alpha-Al2O3 (R-3c), C on Al's site next to Mg on Al's site, charge -1, spin 1/2, about C1 symmetry, nucleus: O with 1 C at 1.41 Å and 3 Al at 1.95 to 2.13 Å, 1.41 Å from the atom with the most spin by HSE => p-orbital spin population in the atom's PAW sphere 0.028 electrons
hafnium oxide (Pca21), C–vacancy complex (C(O)–Va(O)), charge +1, spin 1/2, on the O site with 4 Hf at a mean 2.18 Å and the O site with 4 Hf at a mean 2.18 Å, about C1 symmetry, nucleus: O with 3 Hf at 2.02 to 2.21 Å, 2.51 Å from the atom with the most spin by HSE (remark: this charge is never the stable one; the electron may be partly the host's own) => p-orbital spin population in the atom's PAW sphere 0.060 electrons